Simulation summary

crystal; symmetry; case; functional; remark; result; experiment
Eu4Ag3InAs4; P-6m2; -; DFT (LDA); -; formation energy -0.76 eV per atom; -
RuCo2Cu; Cm, No. 8; +3% biaxial strain in the (100) plane; DFT (LDA); -; "density of states within about 0.2 eV of the Fermi level 1.499 states/eV per atom; mean Fermi velocity 2.034 10⁵ m/s; spin polarisation near the Fermi level -28.51 %; largest spin moment on one atom 1.510 μB"; -
delafossite LuAgO2; -; -; PET-OMat-S (machine-learned potential); -; volume 15.7 Å³ per atom; -
NaIF2; R-3m, No. 166; -; HSE06@PBE; -; calculated band gap 3.87 eV; -
rock-salt SnAs; Fm-3m; -; AM05; -; volume 23.3 Å³ per atom; -
Al3PAsSb; P3m1, No. 156; -; DFT-PBEsol; -; formation energy -0.31 eV per atom; -
SbNbBi2I2; P-6m2; -; MACE-MPA-0 (machine-learned potential); doubtful: it includes the strain energy of another functional's geometry; formation energy 0.13 eV per atom; -
B3 AlP; -; +0.75% biaxial strain in the (001) plane; DFT-HSE06; -; calculated smallest direct gap 3.922 eV; unstrained AlP (F-43m): smallest direct gap = 3.6 eV (298 K, at zone centre)
rock-salt MgTe; -; started as rocksalt; DFT-PBEsol; -; formation energy -0.83 eV per atom; MgTe (phase not stated): formation enthalpy = -1.08 eV/atom (298 K)
Cd6S3Se2Te; P31m; -; PET-OMAD-S (machine-learned potential); -; "shear modulus (Hill average) 14.65 GPa; Young's modulus (Hill average) 40.24 GPa; elastic constant C11 73.17 GPa; elastic constant C12 45.00 GPa; elastic constant C13 38.96 GPa; elastic constant C33 84.17 GPa"; -
TiO2; P42/mnm, No. 136; on the lattice of SnO2; DFT-PBE; -; lowest optical phonon at the zone centre (negative if imaginary) -332.9 cm⁻¹; -
LaBiGa2O6; P-3m1, No. 164; -; vdW-DF2; -; hole mass (harmonic mean over directions) 2.391 m_e; -
NbCrSi; P3m1, No. 156; -; DFT-PBEsol; -; calculated band gap 0.00 eV; -
Pt3Pb2TeS; R3m, No. 160; -; PET-MAD-S 1.6 (machine-learned potential); -; volume 23.9 Å³ per atom; -
BaSr2Nb3O9; P4/mmm, No. 123; -; DFT-PBE; doubtful: it includes the strain energy of another functional's geometry; formation energy -2.80 eV per atom; -
pyrochlore La2Ti2O7; Fd-3m; +3% biaxial strain in the (110) plane, other dimensions held; DFT-PBEsol; -; "energy relative to the unstrained cell 28.01 meV/atom; mean in-plane stress, positive in tension 11.33 GPa"; -
Ba3HfSn2O9; P4/mmm, No. 123; +1% uniaxial strain along [110]; rSCAN; -; hole mass (harmonic mean over directions) 1.830 m_e; -
ordered Hf0.75Zr0.25O2; I-42m, No. 121; -1.2% biaxial strain in the (100) plane; DFT-PBE; -; calculated band gap 4.39 eV; -
BaMgCd4Sb4; P2/m, No. 10; -; PET-OMat-S (machine-learned potential); -; lowest optical phonon at the zone centre (negative if imaginary) -59.41 cm⁻¹; -
Ta2Nb2C3Si; R3m, No. 160; +1.5% uniaxial strain along [0001]; MACE-MPA-0 (machine-learned potential); -; volume 12.8 Å³ per atom; -
Y2Ga3N5; I4/mmm, No. 139; -; DFT-PBE; -; volume 12.3 Å³ per atom; -
PtAuCuAl; Pmmm, No. 47; at 9 GPa; EAM (force field); doubtful: it relaxed to a cell whose proportions differ from the given one's by over 8%; volume 14.0 Å³ per atom; -
NiAl3; R-3m, No. 166; +0.75% uniaxial strain along [0001]; EAM (force field); doubtful: it relaxed to a cell whose proportions differ from the given one's by over 8%; volume 14.2 Å³ per atom; -
La2OSe2; -; atomically thin sheet; DFT-r2SCAN; -; electron affinity 4.26 eV; -
SnPbSe2; Pmn21, No. 31; -; rev-vdW-DF2; -; formation energy -0.50 eV per atom; -
NiZnTe2; R3m; -; DFT-PBE; doubtful: it includes the strain energy of another functional's geometry; formation energy -0.14 eV per atom; -
Ti4CN3; Pm-3m; +1% uniaxial strain along [110]; PET-OMat-S (machine-learned potential); -; "energy relative to the unstrained cell 1.232 meV/atom; uniaxial stress, positive in tension 4.040 GPa"; -
TlCl; Cmcm, No. 63; -; DFT-PBEsol; -; "transverse speed of sound in a polycrystal 1.000 km/s; elastic Debye temperature 109.0 K"; "TlCl (CsCl type, Pm-3m): transverse speed of sound = 1.147 km/s (300 K, Hill average from single-crystal constants, ultrasonic pulse); TlCl (cubic, Pm-3m): Debye temperature = 126 K (single crystal)"
InGaO3; R3c; -; DFT-PBE; -; formation energy -1.64 eV per atom; -
Ba2TiSnO6; P4/mmm, No. 123; -0.75% biaxial strain in the (110) plane; rigid-ion Morse (force field); -; volume 13.3 Å³ per atom; -
LiMg2Hg; Fm-3m, No. 225; on the lattice of LiMg2Tl; DFT (LDA); -; "density of states within about 0.2 eV of the Fermi level 0.265 states/eV per atom; mean Fermi velocity 10.98 10⁵ m/s"; -
ordered RuSn0.5Si0.5; P21, No. 4; -; DFT-PBEsol; -; "density 9.647 g/cm³; mean distance to the nearest neighbour 2.470 Å; lattice constant a 4.885 Å; lattice constant b 4.959 Å; lattice constant c 4.967 Å; β of the conventional cell 93.32 °"; -